Simulation summary

With DFT (r2SCAN), we obtain for Pb_{In} in indium gallium zinc oxide [R3m, No. 160] (remark: this charge state isn't settled) a nearest-neighbor Pb-O distance (charge state +1) of 2.19 Å, a Δr(Pb) from the lattice site, q = +1 of 0.01 Å, a nearest-neighbor Pb-O distance (charge state 0) of 2.30 Å, a Δr(Pb) from the lattice site, q = 0 of 0.10 Å, a nearest-neighbor Pb-O distance (charge state -1) of 2.43 Å and a Δr(Pb) from the lattice site, q = -1 of 0.22 Å.